* V_O near the a-La2O3/a-SiO2 interface, in the amorphous La2O3, 0.5 Å away from interface 1: r2SCAN meta-GGA (remark: one site in one model; a nearby site is lower; a lower state of another sort isn't counted; includes a wider rearrangement of the stack; a lower structure may be missing; the same calculation in HSE06 missed its lab check) (+2/0) charge transition level above the VBM of amorphous La2O3 2.16 eV